{"formula": "Pd3NiSb8", "sg": "R-3", "case": "(0001) surface, 3.7 Å film", "xc": "DFT (PBEsol)", "remark": "doubtful", "electronic density of states near the Fermi level (within about 0.2 eV) [states/eV per atom]": 0.348}
{"formula": "NiFeTi4", "sg": "P4/mmm", "case": "(110) surface plane, 8.4 Å film", "xc": "hybrid DFT (HSE06)", "electronic density of states near the Fermi level (within about 0.2 eV) [states/eV per atom]": 0.707}
{"formula": "AuMoTi2", "sg": "Fm-3m", "case": "(110) surface plane, 4.5 Å film", "xc": "optB88-vdW", "electronic density of states near the Fermi level (within about 0.2 eV) [states/eV per atom]": 1.091}
{"formula": "Cu8Cr", "sg": "I4/mmm", "case": "(110) surface plane, 10.8 Å film", "xc": "HISS", "electronic density of states near the Fermi level (within about 0.2 eV) [states/eV per atom]": 0.240, "spin polarization P close to the Fermi level [%]": -9.38}